Simulation summary

the gas-phase dissociation HfCl(OMe)3 → HfCl(OMe)2 + OCH3 | B2GP-PLYP-D3(BJ)//ωB97X-D3(BJ) (remark: not checked against measurements) | dissociation energy at 0 K: 5.24 eV
the gas-phase ion-pair formation e⁻ + Ru(C2H4)(CO)4 → Ru(CO)4⁻ + C2H4⁺ + e⁻ | B2GP-PLYP-D3(BJ)//ωB97X-D3(BJ) (remark: not checked against measurements) | thermodynamic threshold (T = 0 K): 9.57 eV
reaction Cu(dmap)2* → Cu(CH3N(CH3)CH2CH(CH2)O)(dmap)* + H* on Al-terminated θ-CuAl2(001) precovered with 21.9 Cu per nm², 1.83 nm² cell, dmap: 1-dimethylamino-2-propoxide | harmonic transition-state theory on optB88-vdW//rev-vdW-DF2 (remark: the same calculation in rev-vdW-DF2 missed its lab check on clean surfaces' barriers; the layer has a lower arrangement that the search missed; the barrier may be far too high, as the path may not begin at the reactant's lowest pose; the surface itself rearranges; the layer rearranges into a lower form than its reference; the layer is metastable; may be too fast, as any rise to the separated fragments isn't counted) | log10 of the reactive sticking coefficient at 300 °C: 0.0
bare W(110) slab, reaction Hf(NMe2)4 → C8H23HfN4* + H* (by C-H scission; Hf(NMe2)4 = tetrakis(dimethylamido)hafnium) at a full inhibitor layer of chlorotrimethylsilane (bound by SiMe3Cl → SiC3H9* + Cl*; 2.0 per nm²), surface cell area 1.48 nm² | r2SCAN+rVV10 (remark: not checked against measurements; a product has no bond to the surface, and might desorb; the inhibitors move aside, over an unknown barrier) | ΔE_rxn (separated reactants → adsorbed products): -0.34 eV
3-hexyne adsorbed on bare Mo(110), non-dissociative adsorption, θ = 0.89 nm⁻² | r2SCAN+rVV10 in VASP (remark: this method missed its lab check) | adsorption energy (negative if bound): -4.53 eV
wurtzite GaN [P63mc], As on N's site next to P on N's site, charge +2, C1 symmetry | r2SCAN meta-GGA | average P–Ga bond length over 3 bonds to the defect P: 2.251 Å | net integrated spin magnetization: 0 μ_B
amorphous Ga-Zn-O with Ga:Zn = 1:5, Zn atom (neighbours O at 1.78, 1.81 and 2.46 Å; nearest metal Zn at 2.83 Å; 2.32 Å from the defect) at an O vacancy (charge +1; the missing O was bonded to 1 Ga and 2 Zn; nearest metals Ga at 1.7 Å, Zn at 1.9 Å, Zn at 2.3 Å, Zn at 3.3 Å and Zn at 3.6 Å) | r2SCAN meta-GGA (remark: a learned potential made the glass; the structure isn't a minimum in HSE06; this form is never the stable one in HSE06) | s contribution to the local spin moment in the PAW sphere: -0.004 electrons | p spin population ρp inside the atom's PAW sphere: 0.001 electrons | on-site d spin population (PAW sphere): 0.012 electrons
low-density amorphous InGaZnO4 (5.53 g/cm³), In atom (bonded to 5 O; 3.16 Å from the defect) at an O vacancy holding two H (charge +2; as one H on metal and a hydroxyl; the missing O was bonded to 3 In and 1 Ga; nearest metals Ga at 1.9 Å, In at 2.3 Å, In at 2.4 Å, In at 2.6 Å and In at 3.5 Å) | LAK on r2SCAN geometries (remark: such values missed their lab check, which had only other elements; a learned potential made the glass; includes a lasting rearrangement of the glass) | ¹¹⁵In quadrupole coupling C_Q (eQV_zz/h): 360 MHz
homolytic cleavage of the Fe–S bond in gaseous FeS | CCSD(T)//ωB97X-D3(BJ) (remark: not checked against measurements) | dissociation energy at 0 K: 3.05 eV
interstitial H near the interface of amorphous HfO2 on amorphous InGaZnO4, 1.8 Å into the amorphous HfO2 from interface 1, bonded to 1 O at charge +1, bonded to 1 In + 1 Zn at charge -1, Fermi level at the VBM of amorphous InGaZnO4, against H2 molecules | r2SCAN meta-GGA (remark: one site in one model; not checked against measurements) | defect formation energy in charge state +1: -2.59 eV
wurtzite ZnO with Mg on 66.7% of the cation sites, (0001) film at +2% biaxial strain, one quasi-random Mg32Zn16O48 cell, uniform polarization reversal through the layered hexagonal structure | DFT (PBEsol) (remark: not checked against measurements) | activation barrier for ferroelectric switching: 37.7 meV per formula unit | energy difference between the reversed and initial states at fixed dopant positions: -0.3 meV per formula unit
hydroxylated bixbyite In2O3(111), with 3.4 bridging OH per nm², band of the symmetric Mo-O stretch of O bonded to In and Mo (mixed with the skeletal bend at In bonded to six O; one mode per cell) at the reacting site after the step O-H* + MoO2Cl2 → O-MoO2Cl* + HCl, 1.8 nm² cell | DFT (PBEsol) (remark: the product may have lower forms) | mean length of the bonds involved in the stretch: 1.731 Å
hydroxylated α-Al2O3(0001) with 15.3 bridge-bonded OH per nm², in which 0.7 OH per nm² have been substituted by Br, 1.37 nm² supercell | HSE06//r2SCAN+rVV10 | modification-induced vacuum level shift, measured against the potential deep inside the slab: 1.05 eV
α-quartz silicon dioxide, chromium incorporated on the silicon sublattice (Cr_Si), chemical potentials referenced to the elemental phases | r2SCAN with HSE06 band edges (remark: not checked against measurements) | E_form (EF at midgap): 3.77 eV | thermodynamically stable charge state at EF = E_VBM + Eg/2: 0.00 e
gaseous VMe2, name: dimethylvanadium | CCSD(T)//ωB97X-D3(BJ) (remark: not checked against measurements) | AIE (cation rearranges): 6.64 eV | vertical electron affinity (VEA): 0.48 eV | adiabatic EA: 0.63 eV | vertical electron detachment energy of the anion: 0.80 eV
junction of hcp titanium with hcp ruthenium, both (0001)-oriented, minimum-energy structure of 3 small models, bottom layer first, surface-cell ratio 13:16, strain ≤ 1.1%, close-packed rows misoriented by 14°, random exchange of about 50 at.% between the two interface planes | LAK + Landauer transport (remark: the same calculation in r2SCAN missed its lab check on sharp joins of pure metals; the mixing is imposed, and needn't be stable; may not be converged) | specific resistance: 2.38 fΩ m² | R̄ (incident from bottom Ti): 54.7 % | mean probability of electron backscattering into the upper Ru for incidence from that side: 83.0 % | Landauer conductance per unit area: 0.2895 ×10¹⁵ S/m²
Ru(0001) (clean surface), C atom (in C2H6Al; bonded to 3 H and Al) of the adsorbed product of the step AlMe3 → AlMe2* + Me*, at a coverage of 0.99/nm² | PBEsol ΔSCF on r2SCAN+rVV10 geometries (remark: its lab check passed, but had no case like this; the product may have lower forms) | Fermi-referenced C 1s XPS binding energy calibrated to a single measured peak: 283.47 eV
zincblende Si0.5Ge0.5, silicon vacancy (V_Si), an ordered alloy, charge -3, spin 1/2, about C2v symmetry, nucleus: Si with 4 Ge at 2.40 Å, 6.23 Å from the atom with the most spin, mean of 4 alike | r2SCAN on HSE06 geometries | local spin population from Voronoi analysis: 0.009 electrons
reaction Si3H8* + I* → SiH3SiH2SiH2* + HI* on Si-terminated ZrSi2(021) (axes c < a < b) | harmonic transition-state theory on rev-vdW-DF2 (remark: this method missed its lab check on barriers; the barrier may be too low, as DFT didn't follow the whole path) | log10(k_rev/s⁻¹) at 300 °C, per site at unit coverages: 5.2
substitutional Hf at a top-layer Al site of the Al-terminated Al3Ta(110) surface | RPBE on rescaled rev-vdW-DF2 geometries (remark: the same calculation in rev-vdW-DF2 missed its lab check on pure metals) | E_sub (Hf replacing Al, solid Hf and Al as references): 1.23 eV | E_segr from a like site at 5.3 Å depth to this site (negative if exothermic): 0.02 eV
the reaction Rh(CO)4* → Rh(CO)3* + CO* on Rh(111) precovered with 4.0 O per nm², 1.01 nm² cell | harmonic transition-state theory on RPBE//rev-vdW-DF2 (remark: a ligand is bound by another atom than usual; the layer rearranges into a higher form than its reference, and a lower one may exist; the search may have missed a lower arrangement of the layer) | log10 kf(200 °C) in s⁻¹: 11.9 | log10 kf(300 °C) in s⁻¹: 12.1 | log10 kf(400 °C) in s⁻¹: 12.2
amorphous Si40O40N18C10H14 cell representing SiOCN with 11 at.% H, reaction Si-C + NH3 → Si-NH2 + H-C of one molecule with one Si-C bond, one representative 1.86 Å bond forming angles of 109°, 110° and 112° at C, with 2 O, 1 N and 1 C substituents on the attacked Si and 2 H and 2 Si on the leaving C | r2SCAN on r2SCAN+rVV10 geometries (remark: the same calculation in r2SCAN+rVV10 missed its lab check on reaction energies; the glass is a bond-switching model) | energy of reaction from the separated gas molecule and glass, negative when energetically favored: 0.71 eV
aqueous cleavage of the Si-Si bond of SiH3-SiH3 (a cluster model of silicon) by water (helped by HF), reactants plus 3 explicit H2O, etchant conc. 1 M, direct non-adduct route | ωB97M-V/C-PCM//B3LYP-D4 (remark: this method missed its lab check) | relative Gibbs energy of the pre-reactive complex (25 °C, separated reactants as zero): 33.5 kJ mol⁻¹ | Gibbs free energy of the transition state (Si–O formation, Si–Si cleavage and 5 H transfers) relative to the separated reactants at 25 °C: 147.5 kJ mol⁻¹ | G(product complex) − G(separated reactants) at 25 °C: -47.5 kJ mol⁻¹
calcium-doped ZrO2 in the polar Pca2_1 phase, Ca on 3.12% of cation sites with compensating V_O on 1.56% of O sites, in-plane lattice fixed to the polar phase's (111) plane at +2% biaxial strain, most stable orientation of this phase, one Zr31CaO63 special quasirandom structure | r2SCAN+rVV10 | effective CN of Ca: 6.0 | average bond distance of Ca to its bonded neighbors: 2.318 Å | effective CN of Zr: 6.5 | average bond distance of Zr to its bonded neighbors: 2.150 Å | effective CN of O: 3.3 | average bond distance of O to its bonded neighbors: 2.153 Å